When Al1 Ga2 P2 Sb1 (space group P3m1, No. 156) is calculated with PBEsol, the atomic volume is 22.9 Å³/atom.

We ran PBE on HfFeSi2 (hafnium iron silicide) (space group Immm, No. 71) and found that its unit-cell parameter a is 5.143 angstrom, its lattice parameter b is 7.702 angstrom and its c-axis lattice parameter is 16.95 angstrom.